Computed values

Calculations on SrAl5 in F-43m with PBEsol yield a V/N of 21 Å^3/atom.
Calculations on In2TeSe in R3m with r²SCAN+D3(BJ) yield an average electron effective mass of 0.10 m₀.
Calculations on cubic Cu3N with HSEsol yield a computed minimum direct energy gap of 1.534 eV. As measured, Cu3N (Pm-3m) has a smallest direct gap of 2.21 eV (film, deposited in pure N2 at 3.5 Pa, Tauc plot).
Calculations on CsHI2 in I4/mcm with LDA yield an average electron effective mass of 0.30 m₀.
With SevenNet-0 (machine-learned potential), we obtain for Sr3CoO6 in C2/m (on the lattice of Ba3CoO6) (remark: without LO-TO splitting) a top zone-centre optical mode of 522 cm^-1.
Calculations on RhP in Cmcm with r2SCAN yield a resistivity ρ at 300 K of 30 μΩ cm.
With r2SCAN, we obtain for SrAlSi in Cmcm a density ρ of 3.399 g/cm^3, an average nearest-neighbor distance ⟨dNN⟩ of 2.859 angstrom, a cell length a of 3.967 angstrom, a cell parameter along the b axis of 11.72 angstrom, a lattice constant c of 5.998 angstrom and an average nearest-neighbor distance at the 17-coordinate Sr site of 3.571 angstrom.
Calculations on HgBr in I4/mmm with HSE06+D3 yield a computed minimum direct energy gap of 3.580 eV.